Computed values

Calculations on an ordered monolayer of the sulfonic acid C8H18O3S (R-SO3H → RSO3* + ½ H2, R = octyl) on bare Ta(110) surface with r²SCAN+rVV10 on rev-vdW-DF2 geometries (remark: not checked against measurements; a small difference, which magnifies errors) yield an incremental reaction energy per added molecule (3.72 → 4.35 nm⁻², negative if exothermic) of -3.3 eV and an incremental reaction energy per added molecule (4.35 → 5.21 nm⁻², negative if exothermic) of -2.9 eV. Calculations on an ordered monolayer of the sulfonic acid C4H10O3S (R-SO3H → RSO3* + ½ H2, R = butyl) on bare Cu(100) surface with r²SCAN+rVV10 on rev-vdW-DF2 geometries (remark: not checked against measurements; a small difference, which magnifies errors) yield an incremental reaction energy per added molecule (3.94 → 4.51 nm⁻², negative if exothermic) of -2.0 eV and an incremental reaction energy per added molecule (4.51 → 5.26 nm⁻², negative if exothermic) of -1.1 eV.